Computed values

compound & space group & system & functional & result \\
\hline
SiC & F-43m & Se on Si's site at the coherent twin boundary on (111), a rotation twin, charge 0 & r2SCAN & Bader charge of Se (on the site nearest the fault plane) 0.44 e; distance from Se to its nearest atom (on the site nearest the fault plane) 1.96 Å; Bader charge of Se (far from the fault) 0.46 e; distance from Se to its nearest atom (far from the fault) 1.953 Å; relaxation volume (far from the fault) 5.7 Å³ \\
copper & Fm$\bar{3}$m & selenium on the copper sublattice at the γ$_{us}$ configuration for (111) slip by 1/6[11$\bar{2}$] & r2SCAN & Bader charge of Se (on the site nearest the fault plane) -0.54 e; distance from Se to its nearest atom (on the site nearest the fault plane) 2.534 Å; Bader charge of Se (far from the fault) -0.54 e; distance from Se to its nearest atom (far from the fault) 2.584 Å; relaxation volume (far from the fault) 7.7 Å³ \\
GaAs & F-43m & Se on As's site at the extrinsic stacking fault on (111), charge +1 & r2SCAN (VASP) & Bader charge of Se (on the site nearest the fault plane) -0.7 e; shortest Se-Ga distance (on the site nearest the fault plane) 2.566 Å; displacement of Se off its site (on the site nearest the fault plane) 0.00 Å; Bader charge of Se (far from the fault) -0.7 e; shortest Se-Ga distance (far from the fault) 2.566 Å; displacement of Se off its site (far from the fault) 0.00 Å \\
indium arsenide & F$\bar{4}$3m & Se_As at the (110) APB, translated along the interface relative to the ideal geometry, total charge +1 & r2SCAN & Bader charge of Se (on the site nearest the fault plane) -0.67 e; distance from Se to its nearest atom (on the site nearest the fault plane) 2.476 Å; Bader charge of Se (far from the fault) -0.88 e; distance from Se to its nearest atom (far from the fault) 2.752 Å \\
2H-WSe2 & P63/mmc & interstitial H, 2H polytype, at the measured lattice, charge +1, atom: Se with 3 W at 2.53 to 2.55 Å, 2.6 Å from the defect & r2SCAN & Bader charge of Se (ground state) -0.49 e; change in the Bader charge of Se (from the perfect crystal) 0.05 e \\